- Nd5Si3C (space group P63/mcm): r²SCAN Bader partial charge averaged over Nd sites 1.47 e, Bader partial charge averaged over Si sites -1.80 e, Bader partial charge averaged over C sites -1.92 e
- Rb2PrCl5 (space group Pnma): r2SCAN+rVV10 Bader partial charge averaged over Rb sites 0.86 e, Bader partial charge averaged over Pr sites 2.17 e, Bader partial charge averaged over Cl sites -0.78 e
- Cu8SiS6 (space group Pmn2_1): r²SCAN Bader partial charge averaged over Cu sites 0.46 e, Bader partial charge averaged over Si sites 2.71 e, Bader partial charge averaged over S sites -1.07 e
- Ti2PdCu3Al2 (space group P-4m2): r²SCAN Bader partial charge averaged over Ti sites 1.39 e, Bader partial charge averaged over Pd sites -1.92 e, Bader partial charge averaged over Cu sites -1.17 e, Bader partial charge averaged over Al sites 1.32 e
- CuMgGe2O6 (space group C2/c): r2SCAN+U Bader partial charge averaged over Cu sites 1.31 e, Bader partial charge averaged over Mg sites 1.77 e, Bader partial charge averaged over Ge sites 2.46 e, Bader partial charge averaged over O sites -1.33 e
- Ba2CoRhO6 (space group I4/mmm): r2SCAN+U Bader partial charge averaged over Ba sites 1.60 e, Bader partial charge averaged over Co sites 1.68 e, Bader partial charge averaged over Rh sites 1.79 e, Bader partial charge averaged over O sites -1.11 e
- La6C2N (space group C2/m): r2SCAN+rVV10 Bader partial charge averaged over La sites 0.96 e, Bader partial charge averaged over C sites -1.97 e, Bader partial charge averaged over N sites -1.80 e
- yttrium dialuminide (YAl2) (space group P6_3/mmc): r²SCAN Bader partial charge averaged over Y sites 1.38 e, Bader partial charge averaged over Al sites -0.69 e
- AgCdFeF6 (space group P4_2nm): r2SCAN+U Bader partial charge averaged over Ag sites 0.82 e, Bader partial charge averaged over Cd sites 1.54 e, Bader partial charge averaged over Fe sites 2.14 e, Bader partial charge averaged over F sites -0.75 e
- C10H10CoF6O5 (space group P-1): r2SCAN+rVV10 Bader partial charge averaged over Co sites 1.48 e, Bader partial charge averaged over H sites 0.17 e, Bader partial charge averaged over C sites 0.70 e, Bader partial charge averaged over O sites -1.22 e, Bader partial charge averaged over F sites -0.68 e
- Y2ScRhGa3Si2 (space group Amm2): r²SCAN Bader partial charge averaged over Y sites 1.59 e, Bader partial charge averaged over Sc sites 1.53 e, Bader partial charge averaged over Rh sites -1.35 e, Bader partial charge averaged over Ga sites -0.11 e, Bader partial charge averaged over Si sites -1.51 e
- RhPdP (space group Pnma): r²SCAN Bader partial charge averaged over Rh sites -0.07 e, Bader partial charge averaged over Pd sites 0.06 e, Bader partial charge averaged over P sites 0.02 e
- La2BiNF (space group I-4m2): r²SCAN Bader partial charge averaged over La sites 1.87 e, Bader partial charge averaged over Bi sites -1.21 e, Bader partial charge averaged over N sites -1.70 e, Bader partial charge averaged over F sites -0.82 e
- Al2SiTe (space group I-42d): r2SCAN+rVV10 Bader partial charge averaged over Al sites 1.87 e, Bader partial charge averaged over Si sites -2.30 e, Bader partial charge averaged over Te sites -1.44 e
- Li2SrTa2O7 (space group Cmcm): r²SCAN Bader partial charge averaged over Li sites 0.91 e, Bader partial charge averaged over Sr sites 1.63 e, Bader partial charge averaged over Ta sites 3.02 e, Bader partial charge averaged over O sites -1.36 e
- ScW2Mo3 (space group P4/mmm): r²SCAN Bader partial charge averaged over Sc sites 1.32 e, Bader partial charge averaged over W sites -0.09 e, Bader partial charge averaged over Mo sites -0.38 e